Simulation summary

Crystal & Case & Theory & Remark & Result \\
\hline
Si(001)-2×1 with H background coverage around the reaction site and one Ga atom just beneath that site & reaction B2H6(g) → BH3* + BH3(g) (dissociative adsorption) at the two atoms of one dimer (bare Si and bare Si), A = 2.36 nm² per surface cell & r2SCAN+rVV10 & this method missed its lab check on barriers; a lower path may exist; no saddle was found; the path ends above the lowest product, and the step's own rise may be far lower & effective energy barrier including the desorption step (largest climb from any state to any later state) 1.53 eV \\
amorphous AlF$_3$ model & ligand transfer F* + Hacac → acac* + HF, which hands acac to a top Al atom (originally bonded to 5 F), surface area of 1.39 nm² per cell & ωB97M-V//r2SCAN+rVV10 & r2SCAN+rVV10 missed its lab check on barriers; a higher saddle may lie on the way; a lower path may exist; one site of one small amorphous model; the barrier may be largely the molecule's release from another site; the product has a lower form & overall activation barrier including product desorption (maximum energy increase from any state to a subsequent one) 2.82 eV \\
(01$\bar{1}$2) InF$_3$ surface & ligand transfer F* + AlCl2(CH3) → Cl* + AlFCl(CH3), which hands Cl to a top In atom (originally bonded to 6 F), surface area of 1.17 nm² per cell & HSE06-D3(BJ)//r2SCAN+rVV10 & r2SCAN+rVV10 missed its lab check on barriers; no saddle was found; the barrier from the intact adsorbed state is unknown; the path is probably at a poor site & overall activation barrier including product desorption (maximum energy increase from any state to a subsequent one) 1.33 eV \\
outward diffusion of H at the Si/Ti-terminated TiSi(210) surface & axes b < c < a, the most weakly bound atom of an adsorbed layer of 10.3 H atoms/nm² (10 per cell), with the others left on the surface, from its most stable site up to 2.15 Å deep to that on the surface & BEEF-vdW on rescaled rev-vdW-DF2 geometries & not checked against measurements; the saddle leads to a state with another adatom moved & overall barrier height excluding zero-point energy 0.58 eV \\
O diffusion into the Ir(100) surface & 1.7 O/nm², most stable surface site → most stable subsurface site within the top 2.15 Å & BEEF-vdW on rescaled rev-vdW-DF2 geometries & the same calculation in rev-vdW-DF2 missed its lab check; the real surface reconstructs, unlike this one & overall barrier height excluding zero-point energy 3.27 eV \\
inward diffusion of N at the ferromagnetic Co(0001) surface & the most weakly bound atom of an adsorbed layer of 10.5 N atoms/nm² (5 per cell), with the others left on the surface, from its most stable site up to 2.15 Å deep to that 2.15 to 4.3 Å deep & RPBE on rescaled rev-vdW-DF2 geometries & not checked against measurements; metastable, as a structure with another adatom moved lies lower & overall barrier height excluding zero-point energy 1.21 eV \\
fluorine outdiffusion at silicon-terminated tetragonal MoSi$_2$(112) & 8 F adatoms per cell (9.7 nm⁻²), the most weakly bound one resurfacing from its preferred site at most 2.15 Å deep to its preferred surface site while the rest remain adsorbed & rev-vdW-DF2 & not checked against measurements; a whole plane shifted sideways, so it may depend on the slab's size; a lower route may have been missed & overall barrier height excluding zero-point energy 0.64 eV \\
H-Si(100) surface (2×1, 1 H on each dimer atom) & etch step (*Si)2(*SiH)Si• + FNO(g) → (*Si)2(*SiH)SiF + NO(g) (the dangling bond taking F from FNO), simulation cell of 1.18 nm² & HSE06-D3(BJ)//r2SCAN+rVV10 & this method missed its lab check on barriers; no saddle was found; other bonds change too; semilocal DFT tends to lower or remove radicals' barriers & overall E$_a$ (max. rise from any state to a later one, incl. desorption) 1.46 eV \\
surface-fluorinated α-Al$_2$O$_3$(0001), 15.3 F nm⁻² & ligand transfer F* + TiCl4 → Cl* + TiFCl3, which hands Cl to a top Al atom (originally bonded to 3 O and 3 F; already with 1 Cl in place of as many F), surface area of 1.37 nm² per cell & HSE06-D3(BJ)//r2SCAN+rVV10 & r2SCAN+rVV10 missed its lab check on barriers; a higher saddle may lie on the way; a surface atom is also pulled from its site; the product has a lower form & overall activation barrier including product desorption (maximum energy increase from any state to a subsequent one) 2.77 eV \\
outward migration of F at the CsCl-structured RuSi(110) surface with mixed Ru/Si termination & F coverage 1.4 nm⁻², lowest-energy subsurface site (depth ≤ 2.15 Å) → lowest-energy adsorption site & BEEF-vdW on rescaled rev-vdW-DF2 geometries & not checked against measurements; the shallow and deep sites lie at nearly one depth; a host atom moved far off its site; metastable, as a structure with a displaced host atom lies lower; the saddle leads to a state with a displaced host atom & overall barrier height excluding zero-point energy 0.04 eV \\
(101)-oriented alpha-cristobalite SiO$_2$ with a silanol number of 4.9 OH/nm2 (all single silanols) & reaction O-H* + InMe2(dmp) → O-InMe(dmp)* + CH4 (first ligand exchange; dmp = 3-dimethylaminopropyl), in-plane supercell area of 1.63 nm² & rev-vdW-DF2//r2SCAN+rVV10 & r2SCAN+rVV10 missed its lab check on barriers; includes a rearrangement after desorption & overall E$_a$ (max. rise from any state to a later state, incl. desorption) 0.55 eV \\
P diffusion into the Pd(111) surface & 1.7 P/nm², most stable surface site → most stable subsurface site within the top 2.15 Å & BEEF-vdW on rescaled rev-vdW-DF2 geometries & not checked against measurements & overall barrier height excluding zero-point energy 0.88 eV \\
outward diffusion of F at the Ru(10-11) surface & 1.5 F atoms/nm², from its most stable site 2.15 to 4.3 Å deep to that up to 2.15 Å deep & r2SCAN+rVV10 on rescaled rev-vdW-DF2 geometries & not checked against measurements; metastable, as a structure with a displaced host atom lies lower; the saddle leads to a state with a displaced host atom & overall barrier height excluding zero-point energy 0.70 eV \\
hydroxylated monoclinic HfO2(-111), with 2.3 terminal OH and 2.3 bridging OH per nm² & reaction (O)2Hf(NEtMe)2* + H2O → (O)2Hf(NEtMe)(OH)* + HNEtMe (co-reactant's ligand exchange; following O-H* + Hf(NEtMe)4 → O-Hf(NEtMe)3* + HNEtMe and then O-H* + O-Hf(NEtMe)3* → (O)2Hf(NEtMe)2* + HNEtMe; the grafted Hf is bonded to three O of the surface), 1.31 nm² cell & HSE06-D3(BJ)//r2SCAN+rVV10 & r2SCAN+rVV10 missed its lab check on barriers; the path ends above the lowest product, and the step's own rise may be far lower & effective energy barrier including the desorption step (largest climb from any state to any later state) 1.42 eV \\
outward hopping of P atoms at the Al$_3$Sc(111) surface with Al/Sc termination & P coverage 1.1 nm⁻², lowest-energy subsurface site (depth ≤ 2.15 Å) → lowest-energy adsorption site & BEEF-vdW on rescaled rev-vdW-DF2 geometries & not checked against measurements; a host atom moved far off its site; metastable, as a structure with a displaced host atom lies over 1 eV lower; the saddle leads to a state with a displaced host atom & overall barrier height excluding zero-point energy 0.09 eV \\
outward diffusion of N at the Si-terminated tetragonal WSi2(112) surface & the most weakly bound atom of an adsorbed layer of 9.7 N atoms/nm² (8 per cell), with the others left on the surface, from its most stable site up to 2.15 Å deep to that on the surface & r2SCAN+rVV10 on rescaled rev-vdW-DF2 geometries & not checked against measurements; the layer reconstructs the surface, and other reconstructions may be lower; the highest saddle may be that of a move along the surface & overall barrier height excluding zero-point energy 1.11 eV \\
fluorinated wurtzite ZnO(10$\bar{1}$0) with 11.9 F/nm² & ligand transfer F* + B(NMe2)3 → NMe2* + BF(NMe2)2, which hands NMe2 to a top Zn atom (originally bonded to 4 F and 1 O), surface area of 1.34 nm² per cell & HSE06-D3(BJ)//r2SCAN+rVV10 & r2SCAN+rVV10 missed its lab check on barriers; other bonds change too; the path was followed in a higher electronic state; the product has a lower form; the surface is metastable, as it has a lower form & overall activation barrier including product desorption (maximum energy increase from any state to a subsequent one) 1.12 eV \\
β-Si$_3$N$_4$(0001) bearing 6.0 NH$_2$ groups and 6.0 NH groups per nm² & reaction N-H* + ZrCl4 → N-ZrCl3* + HCl (first ligand exchange), A = 1.50 nm² per surface cell & ωB97M-V//r2SCAN+rVV10 & r2SCAN+rVV10 missed its lab check on barriers; a higher saddle may lie on the way; other bonds change too; the path ends above the lowest product, and the step's own rise may be far lower & effective energy barrier including the desorption step (largest climb from any state to any later state) 1.16 eV \\
AlN(0001) with a mixed 3:1 OH:H$_2$O termination covering all outermost Al atoms & etch step *Al + *OH + HCl(g) → *Al-Cl + H2O(g) (HCl turning OH into H2O), simulation cell of 1.00 nm² & rev-vdW-DF2//r2SCAN+rVV10 & not checked against measurements; a higher saddle may lie on the way; includes a rearrangement after desorption; other bonds change too; the polar slab has an unscreened field; the saddle covers only a later part of the step; the saddle may be that of another motion; the surface is metastable, as it has a lower form & overall E$_a$ (max. rise from any state to a later one, incl. desorption) 0.54 eV \\
six-coordinated surface site of ScF$_3$(100) & ligand transfer F* + SiCl4 → Cl* + SiFCl3, which hands Cl to a top Sc atom (originally bonded to 6 F), surface area of 1.62 nm² per cell & ωB97M-V//r2SCAN+rVV10 & r2SCAN+rVV10 missed its lab check on barriers; a more strongly bound state lies off this path & overall activation barrier including product desorption (maximum energy increase from any state to a subsequent one) 0.65 eV \\
outward Cl migration at the Al-terminated (110) surface of TiAl in its γ phase & indices of the four-atom cell, 1.5 Cl atoms/nm², from its most stable site up to 2.15 Å deep to that on the surface & BEEF-vdW on rescaled rev-vdW-DF2 geometries & not checked against measurements; metastable, as a structure with a displaced host atom lies lower; the saddle leads to a state with a displaced host atom & overall barrier height excluding zero-point energy 0.14 eV \\
inward diffusion of F at the Nb(110) surface & 1.6 F atoms/nm², from its most stable site on the surface to that up to 2.15 Å deep & rev-vdW-DF2 & not checked against measurements & overall barrier height excluding zero-point energy 3.91 eV; barrier zero-point correction ΔZPE 0.01 eV; rate prefactor ν at 300 °C 2.2e+12 s⁻¹ \\
near-surface N migration away from the bulk at stepped Rh(211) & θ_N = 9.9 nm⁻² (7 atoms/cell), least-bound atom, IS: lowest minimum at depth 2.15–4.3 Å, FS: lowest subsurface minimum at depth ≤ 2.15 Å, rest of the adlayer still adsorbed & rev-vdW-DF2 & not checked against measurements; metastable, as a structure with another adatom moved lies lower; a whole plane shifted sideways, so it may depend on the slab's size & overall barrier height excluding zero-point energy 0.94 eV; barrier zero-point correction ΔZPE -0.03 eV; rate prefactor ν at 300 °C 8.8e+12 s⁻¹ \\
inward diffusion of C at the Ti(0001) surface & 1.9 C atoms/nm², from its most stable site up to 2.15 Å deep to that 2.15 to 4.3 Å deep & r2SCAN+rVV10 on rescaled rev-vdW-DF2 geometries & the same calculation in rev-vdW-DF2 missed its lab check; magnetic, but relaxed without spin; a whole plane shifted sideways, so it may depend on the slab's size & overall barrier height excluding zero-point energy 1.45 eV \\
(10$\bar{1}$4) MgCl$_2$ surface & ligand transfer Cl* + SiI(CH3)3 → I* + SiCl(CH3)3, which hands I to a top Mg atom (originally bonded to 5 Cl), surface area of 1.56 nm² per cell & RPBE//r2SCAN+rVV10 & r2SCAN+rVV10 missed its lab check on barriers; includes a rearrangement after desorption & overall activation barrier including product desorption (maximum energy increase from any state to a subsequent one) 1.49 eV \\
hydroxylated monoclinic ZrO$_2$($\bar{1}$11) with 2.3 singly coordinated (terminal) OH, 2.3 bridging OH and 2.3 H$_2$O per nm² & reaction O-H* + SiH3(NiPr2) → O-SiH3* + HNiPr2 (first ligand exchange), A = 1.33 nm² per surface cell & RPBE//r2SCAN+rVV10 & r2SCAN+rVV10 missed its lab check on barriers; other bonds change too; the path ends above the lowest product, and the step's own rise may be far lower & effective energy barrier including the desorption step (largest climb from any state to any later state) 1.09 eV \\
H-Ge(100) surface (2×1, 1 H on each dimer atom) & etch step (*Ge)2(*GeH)Ge• + F2(g) → (*Ge)2(*GeH)GeF + F(g) (the dangling bond taking F from F2), simulation cell of 1.28 nm² & RPBE//r2SCAN+rVV10 & r2SCAN+rVV10 missed its lab check on barriers; no saddle was found; other bonds change too; semilocal DFT tends to lower or remove radicals' barriers & overall E$_a$ (max. rise from any state to a later one, incl. desorption) 3.06 eV \\
in-diffusion of C at ferromagnetic Ni(111) & 2.1 C/nm², most stable surface site → most stable subsurface site within the top 2.15 Å & BEEF-vdW on rescaled rev-vdW-DF2 geometries & the same calculation in rev-vdW-DF2 missed its lab check & overall barrier height excluding zero-point energy 0.71 eV \\
(110) MgF$_2$ surface & ligand transfer F* + SiCl3(CH3) → Cl* + SiFCl2(CH3), which hands Cl to a top Mg atom (originally bonded to 5 F), surface area of 1.58 nm² per cell & r2SCAN+rVV10 & this method missed its lab check on barriers; a more strongly bound state lies off this path & overall activation barrier including product desorption (maximum energy increase from any state to a subsequent one) 0.84 eV \\